First-principles data

- monoclinic BiSe$_{2}$ (bismuth diselenide) (C2/m, #12), substitutional F impurity at the Se site, 4i, frac. coords. 0.35 0 0.39, growth conditions minimizing the defect's E$_{form}$: r²SCAN+rVV10 with HSE06 band edges defect formation energy at mid-gap 0.77 eV
- Al2Te5 (C2/m), O on Te's site, site 4i at 0.18 0 0.61, in the growth that favours it most: r²SCAN+rVV10 with HSE06 band edges defect formation energy at mid-gap 1.57 eV
- 4H-silicon carbide (P6$_{3}$mc, #186), substitutional Ba impurity at the C site, 2b site (1/3, 2/3, 0.44), under the growth conditions most favorable for the defect: r²SCAN with HSE06 band edges (remark: further charges may be stable) defect formation energy at mid-gap 13.03 eV
- monoclinic Cu$_{2}$Ga$_{2}$TeS$_{3}$ (C2, #5), substitutional Tm impurity at the Cu site, optimal growth conditions for forming the defect: r²SCAN with HSE06 band edges (remark: further charges may be stable) defect formation energy at mid-gap 2.41 eV
- monoclinic Li$_{4}$InAsO$_{6}$ (C2, #5), substitutional Tm impurity at the In site, optimal growth conditions for forming the defect: r²SCAN with HSE06 band edges (remark: further charges may be stable) defect formation energy at mid-gap 0.45 eV
- Cs3AsS4 (Pnma), interstitial Cs, in the growth that favours it most: r²SCAN+rVV10 with HSE06 band edges (remark: further charges may be stable) defect formation energy at mid-gap 0.73 eV
- monoclinic Ag$_{2}$Ga$_{2}$Te$_{3}$Se (C2, #5), Te-on-Se antisite, optimal growth conditions for forming the defect: r²SCAN+rVV10 with HSE06 band edges defect formation energy at mid-gap -0.01 eV
- monoclinic Cu$_{2}$CdGeSe$_{2}$S$_{2}$ (C2, #5), H interstitial, optimal growth conditions for forming the defect: r²SCAN with HSE06 band edges defect formation energy at mid-gap 1.52 eV
- CaC2-type barium peroxide, Ba vacancy, assuming phase equilibrium with the bulk decomposition products: r²SCAN with HSE06 band edges (remark: further charges may be stable) defect formation energy at mid-gap 0.98 eV
- monoclinic Zn$_{3}$SeS$_{2}$ (Cc, #9), Zn vacancy, 4a (0.02, 0.24, 0.5), allowed μ$_{i}$ giving the lowest defect ΔH$_{f}$: r²SCAN with HSE06 band edges defect formation energy at mid-gap 1.22 eV
- triclinic Ba(AsF$_{6}$)$_{2}$ (barium hexafluoroarsenate) (P1, #1), substitutional Ge impurity at the As site, 1a (0.9, 0.67, 0.74), allowed μ$_{i}$ giving the lowest defect ΔH$_{f}$: r²SCAN+rVV10 with HSE06 band edges (remark: further charges may be stable) defect formation energy at mid-gap 0.50 eV
- BaMg2P2 (P-3m1), Li on Mg's site, in the growth that favours it most: r²SCAN+rVV10 with HSE06 band edges (remark: further charges may be stable) defect formation energy at mid-gap 0.50 eV